DFT results

When tetragonal MnFe2F8 (I-42m) is calculated with r2SCAN+U, the dNN(Fe–F) is 1.88 Å and the dNN(Mn–F) is 2.05 Å.
We ran r²SCAN on Cu3Au-type MnNi3 and found that its dNN(Mn–Ni) is 2.51 Å.
We ran r2SCAN+rVV10 on triclinic C11H18CdO10 (P-1) and found that its dNN(H–O) is 0.97 Å, its dNN(H–C) is 1.08 Å, its dNN(C–O) is 1.25 Å, its dNN(C–C) is 1.39 Å and its dNN(Cd–O) is 2.25 Å.
We ran r2SCAN+rVV10 on RbSnGeCl5 (C2/c) and found that its dNN(Ge–Cl) is 2.39 Å, its dNN(Sn–Cl) is 2.77 Å and its dNN(Rb–Cl) is 3.24 Å.
We ran r2SCAN+rVV10 on orthorhombic InGeBr3 (Cmcm) and found that its dNN(Ge–Br) is 2.78 Å and its dNN(In–Br) is 3.24 Å.
When RhVTe4 (P2/m) is calculated with r2SCAN+rVV10, the dNN(Rh–Te) is 2.65 Å and the dNN(V–Te) is 2.71 Å.
We ran r2SCAN+rVV10 on orthorhombic Cs3AuS (Pnma) and found that its dNN(Cs–S) is 3.25 Å and its dNN(Cs–Au) is 3.60 Å.
When rhombohedral SrZrAs2 (R3m) is calculated with r2SCAN+rVV10, the dNN(Zr–As) is 2.75 Å and the dNN(Sr–As) is 3.07 Å.
When monoclinic NaUGeO5 (C2/c) is calculated with r2SCAN+U, the dNN(Ge–O) is 1.75 Å, the dNN(U–O) is 2.10 Å and the dNN(Na–O) is 2.34 Å.
When KNaSnBr6 (P-31c) is calculated with r2SCAN+rVV10, the dNN(Sn–Br) is 2.63 Å, the dNN(Na–Br) is 2.92 Å and the dNN(K–Br) is 3.22 Å.
We ran r²SCAN on orthorhombic Hf4GaN2 (Cmcm) and found that its dNN(Hf–N) is 2.22 Å and its dNN(Hf–Ga) is 2.66 Å.
We ran r2SCAN+rVV10 on triclinic C11H13Cl2N3OPt (P-1) and found that its dNN(Pt–Cl) is 2.30 Å.
When cubic Fr2NaSbBr6 (Fm-3m) is calculated with r2SCAN+rVV10, the dNN(Sb–Br) is 2.79 Å, the dNN(Na–Br) is 2.86 Å and the dNN(Fr–Br) is 3.99 Å.
When rhombohedral K4La3CeS8 (R-3m) is calculated with r2SCAN+rVV10, the dNN(Ce–S) is 2.88 Å, the dNN(La–S) is 2.90 Å and the dNN(K–S) is 3.22 Å.
When VIr2Pd (Ama2) is calculated with r²SCAN, the dNN(V–Ir) is 2.64 Å, the dNN(Ir–Ir) is 2.67 Å and the dNN(Pd–Pd) is 2.68 Å.
We ran r2SCAN+rVV10 on C7H5BrN2 (P21/c) and found that its dNN(H–N) is 1.03 Å, its dNN(C–H) is 1.08 Å, its dNN(C–N) is 1.33 Å, its dNN(C–C) is 1.37 Å and its dNN(C–Br) is 1.90 Å.
When orthorhombic TiSnBi (Fddd) is calculated with r²SCAN, the dNN(Ti–Ti) is 2.87 Å, the dNN(Ti–Bi) is 2.92 Å and the dNN(Ti–Sn) is 2.97 Å.
When orthorhombic Y3Pt4Zn4 (Immm) is calculated with r²SCAN, the dNN(Pt–Zn) is 2.55 Å and the dNN(Y–Pt) is 2.96 Å.
We ran r2SCAN+U on triclinic Sr12Fe8O27 (P-1) and found that its dNN(Fe–O) is 1.86 Å and its dNN(Sr–O) is 2.43 Å.
We ran r²SCAN on CaLaPt8B2 (P6/mmm) and found that its dNN(Pt–B) is 2.18 Å, its dNN(Pt–Pt) is 2.74 Å, its dNN(Ca–Pt) is 3.12 Å and its dNN(La–Pt) is 3.16 Å.
We ran r²SCAN on tetragonal Sr8GaRh3O16 (I-42m) and found that its dNN(Rh–O) is 1.93 Å, its dNN(Ga–O) is 1.95 Å and its dNN(Sr–O) is 2.45 Å.
We ran r2SCAN+rVV10 on monoclinic Sn2TaSe6 (C2/m) and found that its dNN(Ta–Se) is 2.58 Å and its dNN(Sn–Se) is 2.68 Å.
We ran r²SCAN on Hf4Ni4Si7 (I4/mmm) and found that its dNN(Si–Si) is 2.34 Å, its dNN(Ni–Si) is 2.37 Å and its dNN(Hf–Si) is 2.69 Å.
We ran r2SCAN+rVV10 on TlSrNpBr6 (P-31c) and found that its dNN(Np–Br) is 2.90 Å, its dNN(Sr–Br) is 3.03 Å and its dNN(Tl–Br) is 3.28 Å.